Calculated properties

[r²SCAN+rVV10] antiperovskite Mg3AsN: atomic volume = 14.8 Å3/atom
[r²SCANh] Cu16Zn8TiSi7S32 (space group Cm), without spin polarization: heat of formation = -0.75 eV per atom
[r²SCAN] Hf2MoSi2 (space group P4/mbm): magnetization M = 0.00 μB/atom
[r²SCAN] YRuSi (space group Pnma): magnetization M = 0.00 μB/atom